Within r2SCAN, a Si dangling bond (backed by three Si, a centre of the Pb family) with added Br near the interface of SiO2 on Si(001) (model 3) (0.9 Å into the Si from interface 1) (remark: one site in one model; the site was built around H, so may be tight; a lower structure may be missing; not checked against measurements) is found to have an energy gain on capture of a free Br atom (positive if bound) without change of the charge state 0 of 3.32 eV, an energy gained on binding a free bromine atom when the Fermi level lies at the valence band maximum of silicon of 3.32 eV, a bromine binding energy referenced to the free atom for a Fermi level in the middle of the silicon band gap (positive when bound) of 3.32 eV and a BE relative to gas-phase atomic Br (EC − EF = 0 in Si, positive = favorable binding) of 3.15 eV.
Within HISS, a Si dangling bond with three O neighbors and an added Br atom near the polar 4H-SiC/SiO2 interface (4.6 Å into the amorphous SiO2 from interface 1, the Si face, (0001), of 4H-SiC against SiO2) (remark: one site in one model; the site was built around H, so may be tight; a lower structure may be missing; not checked against measurements) is found to have an energy gain on capture of a free Br atom (positive if bound) without change of the charge state 0 of 3.85 eV, a binding energy relative to an isolated Br atom (positive if bound) with the Fermi level at the 4H-SiC valence band maximum of 1.44 eV, an energy cost of removing the bound Br as a free atom with EF at mid-gap of 4H-SiC of 3.28 eV and a Br binding energy Eb (free-atom reference, positive if bound, EF at the 4H-SiC CBM) of 3.80 eV.